With GGA-PBEsol, we obtain for SrTeF6 (C2/m) a Hill shear modulus of 13.68 GPa, an E_VRH of 31.29 GPa, a Poisson's ratio (Hill) of 0.144, a polycrystalline longitudinal sound velocity of 3.280 km/s and a polycrystalline shear wave velocity of 2.116 km/s.

With N12, we obtain for In substituting for Hg (site 1 of 3) in CdHg6SeTe6 (Imm2) (1 in 12) (remark: doubtful: it includes the strain energy of another functional's geometry) a substitution energy E_sub of 0.07 eV.